Computed values

We ran r²SCAN on KNbO3 (P4mm) and found that its calculated widest DOS gap near the Fermi level EF is 2.001 eV and its calculated ε(lowest unoccupied) − ε(highest occupied) is 2.001 eV.
We ran LAK on a H_i (q = 0) center in Hf4ZrN5 (C2/m) (30-atom cell, chemical potentials of the pure elements) (remark: doubtful: it includes the strain energy of another functional's geometry) and found that its E_f is 1.29 eV.